{"compound": "YW2Si2C", "space_group": "P4/mmm", "method": "PBEsol", "DOS within ~0.2 eV of EF [states/eV per atom]": 0.425, "G_Hill [GPa]": 97.71, "polycrystalline Young's modulus (Hill) [GPa]": 252.3, "elastic stiffness coefficient c11 [GPa]": 469.6, "elastic stiffness coefficient c12 [GPa]": 80.23, "elastic stiffness coefficient c13 [GPa]": 104.1}